First-principles data

When the band of the bend of OH bonded to Hf and Si (one mode per cell) at the reacting site after the step O-HfCl3* + H → O-HfCl2* + HCl (earlier: HfCl4 binds at O-H and loses Cl as HCl) on α-cristobalite SiO2(101) with 4.9 single silanols per nm² (1.6 nm² cell) is calculated with rev-vdW-DF2 (remark: such values missed their lab check in r2SCAN+rVV10; the product may have lower forms), the harm. freq. is 1076 cm^-1.
When RuOF4* → RuF4* + O* on Ru(0001) with 9.8 × 10¹⁴ O atoms/cm² present beforehand (1.02 nm² cell) is calculated with harmonic transition-state theory on RPBE//rev-vdW-DF2 (remark: may be too fast, as any rise to the separated fragments isn't counted), the log10(reaction probability per collision from the gas) at 300 °C, site blocking by the layer ignored is -10.7.
When a single W adatom on Zn(1 ML, pseudomorphic)/Cu(111) is calculated with r2SCAN+rVV10 (remark: not checked against measurements; the adatom is metastable, as it's lower once it enters or rearranges the surface; functionals disagree on its spin; the added element's arrangement is assumed), the energy barrier for the exchange mechanism with a surface atom is 0.873 eV.
When one F atom on free-standing monolayer 1H-WS2 with two S vacancies, one in each face and as close as they can be (where it lands) is calculated with HSE06-D3(BJ) on r2SCAN+rVV10 geometries, the total spin magnetic moment is 1 μ_B and the theoretical Γ-point band gap (79-atom sheet supercell) is 1.02 eV.
We ran RPBE//r2SCAN+rVV10 on the reaction HfH3* + F* + SiH4(g) → HfH4* + SiH3F(g) at a top Hf atom (originally bonded to 6 F; already out on the surface, 6.3 Å from its lattice site) on fluorinated monoclinic HfO2(-111), with 18.3 F per nm² (in a rebuilt form of the surface, 1.31 nm² cell) (remark: not checked against measurements; includes a rearrangement of the surface; the last uptake includes an O atom's return to its site; the surface has many rebuilt forms, and lower ones may exist; the surface is metastable, as it has a lower form) and found that its reaction energy of ligand uptake is 0.25 eV.
We ran RPBE on r2SCAN geometries on vacancy-assisted Mn migration in CW2 [P-31m, #162] (on W's site, paired with a vacancy of W) (remark: not checked against measurements; a lower path may be missing; activation energies built on it missed their lab check) and found that its diffusion barrier along [001] is 2.63 eV, its upper bound on the migration barrier for three-dimensional diffusion is 2.72 eV and its highest saddle-point energy for solute jumps, relative to the most stable solute–vacancy pair is 1.57 eV.
When the reaction MoBr4* + SiCl3* → MoBr3* + SiBrCl3* on Si-terminated Mo5Si3(110) is calculated with harmonic transition-state theory on rev-vdW-DF2 (remark: this method missed its lab check on barriers; the path's real top is probably higher; only an estimate, as no saddle converged), the log10 of the forward rate coefficient in s⁻¹ per surface site at 200 °C, for unit coverages of the reactants is 2.1, the log10 of the forward rate coefficient in s⁻¹ per surface site at 300 °C, for unit coverages of the reactants is 3.9, the log10 of the forward rate coefficient in s⁻¹ per surface site at 400 °C, for unit coverages of the reactants is 5.2 and the lg(k_rev/s⁻¹) at 300 °C, site-normalised, unit coverages is 0.5.
When the 108 O atoms in non-crystalline In-Ga oxide of metal composition In:Ga = 1:5 (defect-free, quenched sample 5) is calculated with LAK on r2SCAN geometries (remark: such values missed their lab check; a learned potential made the glass), the mean absolute ¹⁷O quadrupolar coupling constant C_Q over all sites is 4.57 MHz, the average magnitude of C_Q(¹⁷O) for the 3 O atoms bonded to 2 metals is 4.85 MHz, the average magnitude of C_Q(¹⁷O) for the 92 O atoms bonded to 3 metals is 4.81 MHz and the average magnitude of C_Q(¹⁷O) for the 13 O atoms bonded to 4 metals is 2.81 MHz.